crystal & space group & functional & net moment [μB/atom] \\
\hline
GeSbTe$_{3}$ & R-3, rhombohedral & r²SCAN+rVV10 & 0.00 \\
Fe$_{3}$Co$_{3}$Ga$_{2}$ & Pmmm, orthorhombic & DFT-r2SCAN & 1.51 \\